At the rev-vdW-DF2//r2SCAN+rVV10 level, the etch reaction GaF3(s) + 2 pyridine(g) → GaF3(py)2(g) (py = pyridine) of crystalline GaF3 (R-3c) (remark: only r2SCAN+rVV10 has a lab check's verdict) shows an overall reaction energy, normalised to the number of atoms removed of -0.24 eV.

At the rev-vdW-DF2 level, the elementary step C2* → 2C* on the (321) facet of Mo (remark: this method missed its lab check) shows an ETS − EIS, with the adsorbed reactant as initial state of 1.63 eV.

At the r2SCAN+rVV10 level, an unsupported (111) nanosheet comprising 5 cationic layers of orthorhombic Pca21-ZrO2 (ε_biaxial = -3%, 1 OH⁻(ads) on P+ and 1 H⁺(ads) on P− per cell of area 43 Å², polar axis ∥ [001]) (remark: not checked against measurements) shows a percentage change from bulk in the separation of cation layers 1 and 2 (labelled from the positively polarised face) of 0.0 %, a percentage change from bulk in the separation of cation layers 2 and 3 (labelled from the positively polarised face) of -0.4 %, a percentage change from bulk in the separation of cation layers 3 and 4 (labelled from the positively polarised face) of 0.2 % and a percentage change from bulk in the separation of cation layers 4 and 5 (labelled from the positively polarised face) of -0.1 %.

According to DD-RSH-CAM, W-site Er in tungstenite (WS2) (P6_3/mmc, no. 194) (remark: the carriers may be the host's own; this method missed its lab check; 4f levels left out) has a (−1/−2) level relative to the valence band maximum of 0.97 eV and a (−1/−2) level's depth below the conduction band minimum of 0.65 eV.

According to PBE0-D3(BJ)//ωB97X-D3(BJ), the gas-phase dissociation MoMe(CO)2 → Mo(CO)2 + CH3 (remark: not checked against measurements; a ground state's spin is unsure) has a ΔE_diss(0 K) of 2.52 eV.

According to transition-state theory on rev-vdW-DF2//r2SCAN+rVV10, the reaction [C6H4N3]* + Ru(EtCp)2 → EtCp* + [C6H4N3]Ru(EtCp) (Ru(EtCp)2 = bis(ethylcyclopentadienyl)ruthenium) at a full inhibitor layer of benzotriazole (bound by benzotriazole + NH2* → C6H4N3* + NH3; 3.4 per nm²), less one molecule per cell, on NH2/NH-terminated amorphous Si3N4 (4.3 NH2/nm², 4.3 NH/nm²) (1.16 nm² supercell, gas pressure 10 Pa) (remark: not checked against measurements; from a constrained structure, not a true saddle; its edge-sharing tetrahedra may be unusually reactive; one patch of a glass that a learned potential made; the slab has a lower form; with estimated vibrations) has a log10 of the first-order rate constant for reaction of the adsorbed species, in s⁻¹, at 250 °C of -37.9.

At the r2SCAN+rVV10//rev-vdW-DF2 level, the reaction cyclo[CH2CH2CH2CHCH]* → cyclo[CH2CH2CHCHCH]* + H* on Si-terminated MnP-type RhSi(011) (axes b < a < c) (remark: not checked against measurements) shows a ΔE_rxn (species adsorbed separately) of -0.13 eV.

At the transition-state theory on RPBE//r2SCAN+rVV10 level, the etch step (*O)SiF3 + CH2F2(g) → *OCH2F + SiF4(g) (CH2F2 breaking the last Si-O back bond; once the site has reacted with 2 HF) on hydroxylated α-cristobalite SiO2(101) (4.9 OH/nm², single silanols) (1.63 nm² slab model) (remark: r2SCAN+rVV10 missed its lab check on barriers) shows a log10 of the reaction rate per free site in s⁻¹ from the gas phase at 1 Torr and 25 °C of -56.7, a log10 of the reaction rate per free site in s⁻¹ from the gas phase at 1 Torr and 250 °C of -32.4 and a log10 of the reaction rate per free site in s⁻¹ from the gas phase at 1 Torr and 600 °C of -19.2.

According to r2SCAN ΔSCF, an In atom (with a share of the trapped electrons; neighbours O at 2.06, 2.20, 2.25 and 2.38 Å; nearest metal In at 2.92 Å; 1.62 Å from the defect) at an O vacancy holding one H (charge -1; as H on metal; the missing O was bonded to 3 In and 1 Ga; nearest metals In at 1.6 Å, In at 1.7 Å, In at 2.5 Å, In at 3.3 Å and In at 3.4 Å) in amorphous In-Ga-Zn-O (In:Ga:Zn = 4:1:1) (remark: not checked against measurements; a learned potential made the glass; it may ionize in a larger cell; metals trap two of the electrons, and in HSE06 such forms are almost never as stable as charge +1; without the cell's charged background, about 0.2 eV higher per unit of positive charge) has a XPS chemical shift ΔEb of the In 3d level relative to its mean in the defect-free film of -0.79 eV.

According to DFT-r2SCAN, the F-for-O substitution in amorphous In-Ga oxide with 1 In to every 1 Ga (charge -1, as a fluoride ion, with two electrons trapped near it, with F bonded to In at 2.21 Å, In at 2.34 Å, In at 2.44 Å) (remark: a learned potential made the glass; the ion has left its site, so it's more like an interstitial near a neutral vacancy) has a harmonic frequency of the defect's highest localized mode with the host clamped of 352 cm^-1 and a Bader effective charge of that F of -0.82 e.

At the DFT-PBEsol level, amorphous-phase Ir35Si65 (melt-quench model) (remark: a learned potential made the glass) shows a mass per unit volume of 9.31 g cm⁻³.

At the DFT-r2SCAN level, F-substituted ZnO (P63mc, O-site dopant fraction 1.39%, dopant density 5.9×10²⁰ cm⁻³) (periodically repeated neutral dopants, lattice constants fixed at the undoped r2SCAN values, no SOC) (remark: not checked against measurements) shows a doping-induced shift of the lowest sublevel of the split valence band edge of -0.257 eV, a spectral weight w of the lowest-lying state split from the VB edge of 10 %, a doping shift ΔEv of the second-lowest-energy component of the split VB edge of 0.010 eV and a spectral weight in the next-to-lowest level arising from valence band edge splitting of 87 %.

According to B2GP-PLYP-D3(BJ)//ωB97X-D3(BJ), Cl⁻ production by DEA to gas-phase IrH2Cl with IrH2 as the neutral fragment (remark: not checked against measurements) has a reaction threshold energy from thermochemistry at 0 K of -0.10 eV.

According to transition-state theory on optB88-vdW//r2SCAN+rVV10, the reaction Ge-H* + BCl3 → Ge-BCl2* + HCl on Ge(100)-(2×1), with one H on each dimer atom (1.28 nm² cell, gas at 10 Pa) (remark: r2SCAN+rVV10 missed its lab check on sticking probabilities; with estimated vibrations) has a log10 of the first-order rate constant for reaction of the adsorbed species, in s⁻¹, at 250 °C of -0.1.

At the rev-vdW-DF2 level, the reaction Ru(EtCp)(dmpd)(g) + 38 O3(g) → Ru(s) + 14 CO2(g) + 38 O2(g) + 10 H2O(g) (dmpd: 2,4-dimethylpentadienyl) (remark: this method missed its lab check, putting depositions too far uphill) shows a reaction energy (electronic) of -128.40 eV, a Gibbs free energy of reaction at 200 °C and 1 bar partial pressure of each gas of -143.75 eV, a Gibbs free energy of reaction at 300 °C and 1 bar partial pressure of each gas of -147.09 eV and a Gibbs free energy of reaction at 400 °C and 1 bar partial pressure of each gas of -150.33 eV.

According to DFT-r2SCAN, an O atom (bonded to 1 In and 2 Ga; 1.86 Å from the defect) at an O vacancy holding two H (charge +2; as one H on metal and a hydroxyl; the missing O was bonded to 1 In and 2 Ga; nearest metals Ga at 1.6 Å, Ga at 2.0 Å, In at 2.6 Å, Ga at 3.2 Å and Ga at 3.3 Å) in amorphous In-Ga-Zn oxide (In:Ga:Zn = 1:4:1) (remark: not checked against measurements; a learned potential made the glass; without the cell's charged background, about 0.2 eV higher per unit of positive charge; with the core hole its sign may differ) has an O 1s binding energy shift in the initial-state approximation, relative to the O mean in the pristine film of -0.49 eV and an initial-state O 1s core-level binding energy shift relative to the same atom in the defect-free structure of -0.04 eV.

At the DD-RSH-CAM level, Mg-site Mo in MgAl2O4 spinel (Fd-3m, no. 227) (remark: less sure for a partly filled d or f shell; the host's gap may be too wide) shows a (+1/0) level relative to the valence band maximum of 6.16 eV, a (+1/0) level's depth below the conduction band minimum of 3.07 eV, a (0/−1) level relative to the valence band maximum of 7.59 eV, a (0/−1) level's depth below the conduction band minimum of 1.64 eV, a (−1/−2) level relative to the valence band maximum of 8.64 eV and a (−1/−2) level's depth below the conduction band minimum of 0.59 eV.

According to DFT (LDA), a perovskite cell of 8 SrTiO3 units with 3 of its titanium atoms replaced by tin (single SQS, relaxed to zero stress) (remark: not checked against measurements) has an E_form from 0.625 perovskite-type SrTiO3 and 0.375 perovskite-type SrSnO3 of 36.7 meV per formula unit.

According to transition-state theory on optB88-vdW//r2SCAN+rVV10 (no better than guessing on published processes), the initial uptake of Hf(NO3)4 with no inhibitor on bare C54-TiSi2(001) substrate against an amorphous SiO2 substrate with 4.1 × 10¹⁴ OH/cm² (gas-phase precursor at a pressure of 10 Pa) (remark: r2SCAN+rVV10 missed its lab check on sticking probabilities; first steps on ideal surfaces, not a film's selectivity; one patch of a glass that a learned potential made; the limits are for a further step that takes 1 s or no time; the slab has a lower form; this approach missed its lab check on selectivity; uptake on TiSi2(001) may be too high) has a lower limit of log10 of the uptake rate on TiSi2(001) over that on SiO2 at 150 °C of 0.0 and an upper limit of lg(R_TiSi2(001)/R_SiO2) at T = 150 °C of 1.5.

At the PBE0-D3(BJ) on r2SCAN+rVV10 geometries level, one HCl molecule in methylated silica glass (SiCOH) with three Si atoms for every two methyl groups (simulation cell Si27C18O45H54) (at the migration bottleneck of one glass model, centred 2.34 Å from the nearest atom before gas insertion, tightest contact 1.97 Å from guest H to host H) (remark: not checked against measurements; the glass is a bond-switching model; one of the path's saddles is unconfirmed, so the barrier may be too low; a lower path may be missing; the top is approximate, as no saddle converged) shows an activation energy of permeability (peak of the lowest-barrier path across the glass, gas-phase reference) of -0.08 eV and a diffusion energy barrier ΔE_diff (top of the easiest pathway through the glass, with the lowest-energy site as zero) of 0.34 eV.

According to PBEsol on r2SCAN+rVV10 geometries, a shorted capacitor of tetragonal (P4mm) BaTiO3 (001) between Pt(001) electrodes (16 cation planes thick, ending in TiO2 below and BaO above, fcc Pt strained to fit the film, abrupt single-domain model, polarized toward the top interface, reached by spontaneous reversal from the opposite polarity) (remark: the same calculation in HSE06 missed its lab check; a band edge may be pinned at the Fermi level) has a conduction-band offset from the electrode Fermi level (P away from the interface) of 0.29 eV, an electron injection barrier at the electrode to which the polarization points of 0.87 eV, a φBp at the interface where P points from the electrode into the film of 1.55 eV and a hole barrier height for polarization directed toward the interface of 0.97 eV.

According to DFT-r2SCAN, the O self-interstitial complexed with the O self-interstitial in beta-Ga2O3 (C2/m, no. 12) (charge +2, at a 3-fold site of O, C1 symmetry, atom: one of the defect's two O, with 2 O and 1 Ga as neighbours) has a largest principal self-force constant with all other atoms frozen of 33.2 eV/Å², an intermediate principal value of the onsite force-constant tensor Φii (all other atoms clamped) of 19.2 eV/Å² and an on-site IFC (softest axis, other atoms fixed) of 6.99 eV/Å².

According to r2SCAN+rVV10, an unsupported (001) nanosheet comprising 6 cationic layers of orthorhombic Pca21-Hf0.5Zr0.5O2 (polar axis c, Hf and Zr in alternate planes, at -1.5% biaxial strain, bare, faces named by its polarization as cut) (remark: not checked against measurements; the film left that phase as it relaxed, and what it became depends on the search) has an effective coordination number CN_eff for cation plane 1, starting from the surface with positive polarization charge of 4.9, an effective coordination number CN_eff for cation plane 2, starting from the surface with positive polarization charge of 6.3, an effective coordination number CN_eff for cation plane 3, starting from the surface with positive polarization charge of 6.5, an effective coordination number CN_eff for cation plane 4, starting from the surface with positive polarization charge of 6.5, an effective coordination number CN_eff for cation plane 5, starting from the surface with positive polarization charge of 6.3 and an effective coordination number CN_eff for cation plane 6, starting from the surface with positive polarization charge of 4.9.

According to harmonic transition-state theory on optB88-vdW//rev-vdW-DF2, Al–ligand bond scission in Al(N(CH3)2)Cl* yielding AlCl* and N(CH3)2* on the Al/Ni-terminated (110) surface of NiAl (remark: the same calculation in rev-vdW-DF2 missed its lab check on barriers) has a decadic logarithm of the forward rate coefficient in s⁻¹ at 200 °C of 2.4, a decadic logarithm of the forward rate coefficient in s⁻¹ at 300 °C of 4.3, a decadic logarithm of the forward rate coefficient in s⁻¹ at 400 °C of 5.7 and a lg(k_rev/s⁻¹) at 300 °C, site-normalised, unit coverages of 11.7.

At the r2SCAN+rVV10 on rescaled rev-vdW-DF2 geometries level, one Cu atom replacing one Sc atom 2.6 Å under the Sc-terminated (010) face of ScSi (axes c < a < b) (remark: the same calculation in rev-vdW-DF2 missed its lab check on pure metals; reference state: run without spin, though it may be magnetic) shows a segregation energy relative to the equivalent site 4.8 Å below the surface (negative if this site is favored) of -0.03 eV.

At the DFT-r2SCAN level, an O atom (bonded to 1 In, 2 Ga and 1 Zn; 3.43 Å from the defect) at interstitial H (charge -1; as H on metal; nearest metals Zn at 1.7 Å, Zn at 1.8 Å, In at 2.4 Å, In at 3.2 Å and Ga at 3.2 Å) in amorphous In-Ga-Zn-O (In:Ga:Zn = 4:2:3) (remark: not checked against measurements; a learned potential made the glass; usually not the lowest form at this charge; includes a lasting rearrangement of the glass; without the cell's charged background, about 0.2 eV higher per unit of positive charge; with the core hole its sign may differ) shows an O 1s binding energy shift in the initial-state approximation, relative to the O mean in the pristine film of 1.06 eV and an initial-state O 1s core-level binding energy shift relative to the same atom in the defect-free structure of 0.00 eV.

At the rev-vdW-DF2//r2SCAN+rVV10 level, the reaction O-H* + Hf(NMe2)4 → O-Hf(NMe2)3* + HNMe2 (Hf(NMe2)4 = tetrakis(dimethylamido)hafnium) at a full inhibitor layer of methoxytrimethylsilane (bound by SiMe3(OMe) + H* → SiC3H9* + CH4O; 2.5 per nm²), less one molecule per cell, on a-HfO2 (6.7 OH/nm²) (slab cell with a surface area of 1.19 nm²) (remark: not checked against measurements; one patch of a glass that a learned potential made) shows a reaction energy from the separated reactants to the adsorbed products of -1.15 eV and a ΔE, separated reactants → separated products of -1.15 eV.

At the r2SCAN+rVV10//rev-vdW-DF2 level, PH adsorbed on Si-terminated CoSi2(111) (remark: the same calculation in rev-vdW-DF2 missed its lab check) shows an E_f (vs. PH3(g), H2(g)) of -1.02 eV.

At the DFT-r2SCAN level, an O atom (bonded to 2 In, 1 Ga and 1 Zn; 3.13 Å from the defect) at an O vacancy (charge +2; the missing O was bonded to 2 In and 1 Ga; nearest metals Ga at 2.4 Å, In at 2.5 Å, In at 2.5 Å, Ga at 3.0 Å and Zn at 3.1 Å) in InGaZnO4 in the amorphous state (remark: such values missed their lab check; a learned potential made the glass) shows an oxygen-17 quadrupolar coupling C_Q of -3.52 MHz and a ηQ of 0.75.

At the r2SCAN+rVV10 level, one Ar atom in Si2N2O in the amorphous state (at the bottleneck of one cell, ring of 6 Si, 5 N and 1 O atoms, centered 1.82 Å from the nearest atom of the unperturbed glass, shortest contact Ar–N 2.39 Å) (remark: not checked against measurements; a learned potential made the glass) shows an activation energy of permeability (peak of the lowest-barrier path across the glass, gas-phase reference) of 4.57 eV, a diffusion energy barrier ΔE_diff (top of the easiest pathway through the glass, with the lowest-energy site as zero) of 3.73 eV and a ZPE correction to the activation energy of permeation of 0.04 eV.

According to r2SCAN with HSE06 band edges, Te-site Cr in α-TeO2 (P4_12_12, no. 92) (under the most favourable growth conditions for the dopant, Δμ_Cr = -4.75 eV and Δμ_Te = -0.97 eV relative to the elemental phases) (remark: not checked against measurements) has a charge-state +2 formation energy (EF at the VB maximum) of -0.40 eV, a charge-state +1 formation energy (EF at the VB maximum) of 0.71 eV, a charge-state 0 formation energy (EF at the VB maximum) of 2.15 eV, a charge-state -1 formation energy (EF at the VB maximum) of 3.90 eV, a charge-state -2 formation energy (EF at the VB maximum) of 7.16 eV and a defect formation energy at mid-gap of 1.82 eV.

At the RPBE//rev-vdW-DF2 level, I loss from SiH2I2* to form SiH2I* and I* on the Si-terminated (112) facet of tetragonal-phase MoSi2 already carrying 16.9 Si adatoms per nm² (lateral cell area: 1.24 nm²) (remark: the surface itself rearranges; the layer rearranges into a lower form than its reference; the layer has a lower arrangement that the search missed; counts from the reactant's rearranged layer; the reactant is unbound in this method, so this means little) shows an ETS − EIS, with the adsorbed reactant as initial state of 0.36 eV.